Simulation summary

PtNi3GeSi3 (space group Pm) (-1.2% axial strain in the [010] direction) was studied in PBE, where its density of states within about 0.2 eV of the Fermi level equals 0.314 states/eV per atom. Within revTPSS, Au2Cu2InAg (space group I4mm) is found to have a density of states within about 0.2 eV of the Fermi level of 0.339 states/eV per atom. Within vdW-DF2, La2SnO4 (space group I4/mmm) is found to have a density of states within about 0.2 eV of the Fermi level of 0.368 states/eV per atom. HfMoS5 (space group I4mm) was studied in PBE, where its density of states within about 0.2 eV of the Fermi level equals 0.549 states/eV per atom. Ti2NbGe6 (space group C222) (-1% biaxial strain in the (010) plane) was studied in PBE, where its density of states within about 0.2 eV of the Fermi level equals 0.348 states/eV per atom, its energy relative to the unstrained cell equals 3.186 meV/atom and its mean in-plane stress, positive in tension equals -3.280 GPa. Within LDA, Cu3As (space group Pm-3m) is found to have a density of states within about 0.2 eV of the Fermi level of 0.288 states/eV per atom. Within PBEsol, LaIn3 (space group Pm-3m) is found to have a density of states within about 0.2 eV of the Fermi level of 0.517 states/eV per atom, a mean Fermi velocity of 5.893 10⁵ m/s, a shear modulus (Hill average) of 31.36 GPa, a Young's modulus (Hill average) of 79.60 GPa, an elastic constant C11 of 95.82 GPa and an elastic constant C12 of 38.32 GPa. NiAs-type NiTe (space group P63/mmc) was studied in PBEsol, where its density of states within about 0.2 eV of the Fermi level equals 0.597 states/eV per atom and its mean Fermi velocity equals 4.909 10⁵ m/s. AuCuSn2 (space group Pnnm) (-1% axial strain in the [010] direction) was studied in RPBE, where its density of states within about 0.2 eV of the Fermi level equals 0.314 states/eV per atom. Within PW91, MnCoNi2 (space group Pmmm) (-2.4% biaxial strain parallel to (001), zero out-of-plane strain) (remark: not the ground state) is found to have a density of states within about 0.2 eV of the Fermi level of 1.331 states/eV per atom, a mean Fermi velocity of 1.956 10⁵ m/s, a spin polarisation near the Fermi level of 7.69 % and a largest spin moment on one atom of 2.331 μB. CPb3 (space group P-4m2) was studied in PBE, where its density of states within about 0.2 eV of the Fermi level equals 0.552 states/eV per atom. Cu2OSe (space group P-4m2) was studied in PBE+D3(BJ), where its density of states within about 0.2 eV of the Fermi level equals 0.441 states/eV per atom and its mean Fermi velocity equals 4.597 10⁵ m/s.